MgHf2Ir3 (space group P4/mmm), (101) surface, 9.0 Å film by DFT-r2SCAN → density of states within about 0.2 eV of the Fermi level 0.434 states/eV per atom
niobium cobalt telluride NbCo2Te3 (space group P2_1/m, No. 11), isolated sheet, 1 layer by DFT-HSE06 → density of states within about 0.2 eV of the Fermi level 0.109 states/eV per atom, largest spin moment on one atom 1.964 μB
CoPt2Ni2Si4 (space group P3m1) by DFT-PBEsol → density of states within about 0.2 eV of the Fermi level 0.476 states/eV per atom, shear modulus (Hill average) 23.70 GPa, Young's modulus (Hill average) 67.63 GPa, elastic constant C11 235.3 GPa, elastic constant C12 136.0 GPa, elastic constant C13 99.87 GPa
PtCu3 intermetallic (space group I4/mmm, No. 139), (100) slab, 5.6 Å film by DFT-HSE06 → density of states within about 0.2 eV of the Fermi level 0.216 states/eV per atom
Ta2VMo3 intermetallic (space group P4/mmm, No. 123), (101) slab, 6.0 Å film by DFT-PBEsol → density of states within about 0.2 eV of the Fermi level 1.063 states/eV per atom
MgAg2Cu intermetallic, (100)-oriented film, about 10 Å thick ({110} on the underlying tetragonal axes), with Au for the outermost Ag by DFT-r2SCAN → density of states within about 0.2 eV of the Fermi level 0.324 states/eV per atom
SrAu6Si (space group R-3m), (10-10) surface, 9.7 Å film by HSEsol (remark: doubtful) → density of states within about 0.2 eV of the Fermi level 0.280 states/eV per atom
MgSc3Ir2 (space group P4/mmm), (110) surface, 6.6 Å film by DFT-r2SCAN (remark: doubtful) → density of states within about 0.2 eV of the Fermi level 0.860 states/eV per atom
SrCa2Ga (space group P4/mmm), (110) surface, 10.6 Å film by DFT-PBEsol → density of states within about 0.2 eV of the Fermi level 0.950 states/eV per atom
SrHgPb (space group P63mc) by DFT-r2SCAN (remark: doubtful) → density of states within about 0.2 eV of the Fermi level 0.206 states/eV per atom
RhAuCuZn intermetallic (space group F-43m, No. 216), (110) slab, 10.6 Å film by DFT-PBEsol → density of states within about 0.2 eV of the Fermi level 0.381 states/eV per atom
CoNi2Au3Sn6 intermetallic (space group C2/m, No. 12), (100) slab, 6.3 Å film by HSE03 (remark: doubtful) → density of states within about 0.2 eV of the Fermi level 0.617 states/eV per atom
barium iridium rhodium phosphide BaIrRhP2 (space group I-4m2, No. 119), (100) slab, 3.9 Å film by r2SCAN+SOC → density of states within about 0.2 eV of the Fermi level 1.040 states/eV per atom
alpha-nickel sulphide (10-10) surface, 8.8 Å film by DFT-PBEsol → density of states within about 0.2 eV of the Fermi level 0.720 states/eV per atom
Ti5Ru4Pd intermetallic (space group P4/mmm, No. 123) by rev-vdW-DF2 → density of states within about 0.2 eV of the Fermi level 0.715 states/eV per atom
vanadium chromium germanide V3Cr3Ge2 (space group R32, No. 155), (10-10) slab, 3.8 Å film by DFT-PBEsol → density of states within about 0.2 eV of the Fermi level 1.092 states/eV per atom
HfZrCu3 intermetallic (space group Cmcm, No. 63) by optB88-vdW → density of states within about 0.2 eV of the Fermi level 0.693 states/eV per atom
LaRu2GeSi (space group I4mm, No. 107) by DFT-r2SCAN → density of states within about 0.2 eV of the Fermi level 0.400 states/eV per atom
LaCoPdP2, (110) film, about 8 Å thick ({100} on the underlying tetragonal axes), with Fe for the outermost Co by DFT-HSE06 → density of states within about 0.2 eV of the Fermi level 0.311 states/eV per atom, spin polarisation near the Fermi level -1.56 %, largest spin moment on one atom 2.780 μB
CaAg2Sn intermetallic (space group Pmmn, No. 59) by DFT (LDA) → density of states within about 0.2 eV of the Fermi level 0.249 states/eV per atom
TaPd5Al4 intermetallic (space group P4/mmm, No. 123), (101) slab, 11.6 Å film by DFT-r2SCAN → density of states within about 0.2 eV of the Fermi level 0.512 states/eV per atom
titanium platinum silicide Ti2PtSi2 (space group P4/mbm, No. 127), (100) slab, 9.3 Å film by r2SCAN+SOC → density of states within about 0.2 eV of the Fermi level 0.737 states/eV per atom
LaNiCuGa intermetallic (space group R3m, No. 160) by MS-B86bl → density of states within about 0.2 eV of the Fermi level 0.694 states/eV per atom, mean Fermi velocity 3.936 10⁵ m/s
K2N2Cl, (010)-oriented film, about 8 Å thick (on the ordered crystal's own axes) by MS-PBEl → density of states within about 0.2 eV of the Fermi level 0.635 states/eV per atom
Zr2Rh2Au (space group P4/mbm) by optB86b-vdW → density of states within about 0.2 eV of the Fermi level 0.723 states/eV per atom
Zr2NbIn intermetallic (space group P4/mmm, No. 123), (110) slab, 7.5 Å film by DFT-PBEsol → density of states within about 0.2 eV of the Fermi level 1.128 states/eV per atom
PtCuAl intermetallic (space group P-3m1, No. 164) by DFT-HSE06 → density of states within about 0.2 eV of the Fermi level 0.252 states/eV per atom
hafnium rhodium sulfide Hf3RhS6 (space group R-3, No. 148) by r2SCAN+SOC → density of states within about 0.2 eV of the Fermi level 0.481 states/eV per atom
NbPt2 intermetallic (space group I4/mmm, No. 139), (110) slab, 11.9 Å film by HISS → density of states within about 0.2 eV of the Fermi level 0.391 states/eV per atom
Zr2NiZn3, (10-10) film, about 9 Å thick (on the ordered crystal's own axes), with Li for the outermost Zn by DFT-PBEsol → density of states within about 0.2 eV of the Fermi level 0.911 states/eV per atom, spin polarisation near the Fermi level 1.36 %, largest spin moment on one atom 0.385 μB
PdAu2Sn4 intermetallic (space group C2/m, No. 12) by DFT-PBEsol → density of states within about 0.2 eV of the Fermi level 0.338 states/eV per atom, shear modulus (Hill average) 27.19 GPa, Young's modulus (Hill average) 73.56 GPa, Poisson's ratio (Hill average) 0.353, longitudinal speed of sound in a polycrystal 3.414 km/s, transverse speed of sound in a polycrystal 1.628 km/s
Sc5Fe intermetallic (space group C2/m, No. 12), (100) slab, 15.3 Å film by DFT-HSE06 → density of states within about 0.2 eV of the Fermi level 0.727 states/eV per atom